HISS + transition-state theory with r2SCAN prefactors gives doubly H-occupied O vacancy in low-density a-InGaZnO4, ρ = 4.75 g cm⁻³ (averaged across sites) (remark: a learned potential made the glass; not checked against measurements) a common logarithm of the jump frequency in s⁻¹ for the lowest-barrier H migration step among metal cations, charge state 0, at 100 °C of 3.5, a common logarithm of the jump frequency in s⁻¹ for the lowest-barrier H migration step among metal cations, charge state 0, at 250 °C of 6.2 and a common logarithm of the jump frequency in s⁻¹ for the lowest-barrier H migration step among metal cations, charge state 0, at 400 °C of 7.7.